Computed values

Mg2Al3B10 in P6/mmm, P substituting for B (site 2 of 3), 10% P by HISS → density of states N(E) averaged over approximately EF ± 0.4 eV 0.095 states/eV per atom
cubic AlW3 in Pm-3n by SCAN → density of states N(E) averaged over approximately EF ± 0.4 eV 0.386 states/eV per atom
cubic AsBiCu6S8 in F-43m by r2SCAN → density of states N(E) averaged over approximately EF ± 0.4 eV 0.474 states/eV per atom, E_mix (ref. Cu3AsS4 and Cu3BiS4, both P-43m) 15.80 meV atom⁻¹
Mg15Bi in P-6m2, neutral Mg vacancy (site 4 of 5), 32-atom cell by mBEEF → density of states N(E) averaged over approximately EF ± 0.4 eV 0.405 states/eV per atom